PET-MAD-S 1.6 (machine-learned potential) gives monoclinic GeSi2N4 (Pm) (+3.38% shear strain between [001] and [010]) a strain energy of 3.697 meV per atom and a tangential stress of 3.195 GPa.

GFN1-xTB (tight binding) predicts that tetragonal indium gallium aluminum phosphide In2Ga2Al3P7 (I-4m2) (-3% uniaxial strain along [001]) has a strain energy of 3.626 meV per atom and a uniaxial stress (+ tensile, − compressive) of -1.641 GPa.

PBEsol predicts that tetragonal potassium lanthanum titanium oxide KLaTi2O6 (P4/mmm) (+2.4% biaxial strain in the (001) plane, other dimensions held) has a strain energy of 16.23 meV per atom and an average in-plane stress (tensile positive) of 9.026 GPa.

PBEsol predicts that tetragonal Ba4HfZrTi2O12 (I4/mmm) (+1% biaxial strain in the (001) plane) has a strain energy of 2.789 meV per atom and an average in-plane stress (tensile positive) of 3.469 GPa.

LDA predicts that cubic cadmium monosulfide (F-43m) (+1% biaxial strain in the (001) plane) has a strain energy of 0.770 meV per atom and an average in-plane stress (tensile positive) of 0.506 GPa.

r²SCAN+D3(BJ) predicts that SnBr4 (P21/c) (+1.5% shear strain between [010] and [001]) has a strain energy of 0.122 meV per atom and a tangential stress of 0.074 GPa.

GFN1-xTB (tight binding) predicts that Sn2Si5Ge (P3m1) (+1% uniaxial strain along [11-20]) has a strain energy of 0.502 meV per atom and a uniaxial stress (+ tensile, − compressive) of 0.692 GPa.

MACE-MPA-0 (machine-learned potential) gives hcp cobalt metal (+2% biaxial strain in the (0001) plane, other dimensions held) a strain energy of 11.62 meV per atom and an average in-plane stress (tensile positive) of 8.012 GPa.